formula  space group  functional  remark  formation energy [eV/atom]  measured
ζ′-Au5Sn  -  DFT (r2SCAN)  doubtful: it includes the strain energy of another functional's geometry  -0.01  formation enthalpy -34.8 kJ/mol, or -0.0601 eV/atom (ζ′, hcp)
Mo2S2SeTe  P3m1, #156  DFT-PBE  doubtful: it includes the strain energy of another functional's geometry  -0.62  -
CdIn2  Fm-3m  SevenNet-0 (machine-learned potential)  -  0.00  -
La2Pd3IrSi4 (lanthanum palladium iridium silicide)  P4mm, #99  PET-MAD-S 1.6 (machine-learned potential)  -  -1.01  -
Ga3ScAl2N6 (gallium scandium aluminum nitride)  P31m, #157  LAK  -  -1.17  -
Cu6TeSe5  P3m1, #156  DFT (LDA)  doubtful: it includes the strain energy of another functional's geometry  0.07  -
CSiO4  P-6m2, #187  DFT (r2SCAN)  -  -1.75  -
Li6O2ClBr  P4/mmm, #123  MACE-MPA-0 (machine-learned potential)  -  -1.84  -
TiTaGe2Si2  C2, #5  DFT-PBEsol  -  -0.50  -
ZrHfSe4 (zirconium hafnium selenide)  P4/mmm, #123  DFT-PBEsol  -  -1.00  -
TaNbP2 (tantalum niobium phosphide)  R-3m, #166  WC  doubtful: it includes the strain energy of another functional's geometry  -0.61  -
Co2Cu  P4/mmm  SevenNet-l3i5 (machine-learned potential)  -  0.69  -